First-principles data

With r2SCAN, we obtain for Y3Cu5 [Cmcm, No. 63] a shear modulus G of 18 GPa and an E of 50 GPa. Calculations on tetragonal PdS with HSE06 yield a magnetic moment per atom of 0.00 μB/atom. With r2SCAN, we obtain for CuGe2N3 [Cmc21] a ΔHf of 0.00 eV/atom. Calculations on the (101) surface of LiAgAl2S4 [I-4, No. 82] with r2SCAN yield a surface energy σ of 0.60 J m-2. With r2SCAN, we obtain for the (10-13) surface of TiBeGa [P63/mmc, No. 194] a surface energy σ of 2.14 J m-2. With r2SCAN, we obtain for Mg2Ge3O8 [P4332] a crystallographic density Dx of 4.67 g/cm^3, an E_compound − E_competing phases of 47 meV atom⁻¹ and a cohesive energy of 5.09 eV/atom. Calculations on Li3Ag9Te2 [P-3] (compare: mixture) with BEEF-vdW yield a BEEF-vdW formation energy of -0.294 eV/atom, a BEEF-vdW ensemble standard deviation of the formation energy of 0.038 eV/atom, an ensemble spread of the energy of decomposition into competing phases of 14 meV atom⁻¹ and a fraction of the ensemble in which it is lower in energy than the mixture of competing phases of 0.00 %. With r2SCAN, we obtain for BiAuO2 [P21/m, No. 11] a ΔHf of -0.82 eV/atom. Calculations on SmAl4C3N [C2/m] with r2SCAN yield a crystallographic density Dx of 4.64 g/cm^3 and an E_compound − E_competing phases of 34 meV atom⁻¹. Calculations on BaCaTiO4 [P21/c, No. 14] with HSE06 yield a computed minimum vertical gap between the valence and conduction bands of 5.92 eV and a computed band gap with SOC of 5.90 eV. Calculations on Ge4TeSe3 [P63mc, No. 186] with HSE06 yield a computed bandgap energy of 0.25 eV. With r2SCAN, we obtain for BiFeCl4 [Pban, No. 50] a K0 of 6 GPa. With r²SCAN+U, we obtain for a neutral O vacancy in KNiVO4 [R-3, No. 148] a change in net spin moment caused by a single vacancy of 0.00 μB. With r²SCANh, we obtain for TiGe7Si8S32 [P-4, No. 81] an average volume per atom of 23.3 Å^3/atom. With RPBE, we obtain for RbPt2Zn3 [Cmcm, No. 63] (remark: on (100)) a RPBE potential of zero charge U_PZC of -2.05 V and a RPBE electric double-layer capacitance of 14.5 μF/cm². Calculations on ZnAl3SnP5 [P1, No. 1] with r2SCAN yield an average volume per atom of 21.3 Å^3/atom.